We ran PBEsol+D3(BJ) on Ba3Sr3S2Te2Se2 (P2/m) and found that its electron effective mass is 0.36 m_0.

We ran HSE06+D3(BJ) on Se5S3 (P1) and found that its electron effective mass is 0.32 m_0.